Calculated properties

[r²SCAN] Y₂CN₂O₂ (P3̄m1): atomic volume = 14 Å³/atom
[vdW-DF3-opt1] CuHg₂BS₄ (I4̄): softest optical mode frequency at q = 0 (negative if unstable) = 30.43 cm^-1
[r²SCAN] ordered Sc₀.₇₅In₀.₂₅N (P4/mmm): calculated energy band gap = 0.7 eV
[HSEsol] Nb₆VZn (I4/mmm): atomic volume = 17 Å³/atom